First-principles data

According to HSE06 hybrid DFT, YSc2N3(010) surface (No. 71) (4.7 Å film) has a theoretical minimum direct band gap of 1.602 eV.

At the HSE06@PBE level, a sheet of WMoSTe3 (Cm) (3 layers) shows a theoretical minimum direct band gap of 1.053 eV.